The reaction Te-O + NH3 → Te-NH2 + H-O of one molecule with one Te-O bond in amorphous TeO2 (at one 1.84 Å bond picked for a low transition state, with the attacked Te bonded to 4 O, and the leaving O to 1 Te, with the molecule beside it, before it reacts) was studied in r2SCAN+rVV10 (remark: a learned potential made the glass), where its net atomic charge on the attacked Te (Bader) equals 2.27 e, its net Bader charge on the departing O equals -1.17 e, its Bader charge on the N atom of the molecule equals -1.26 e and its Bader charge on the transferred H atom equals 0.47 e.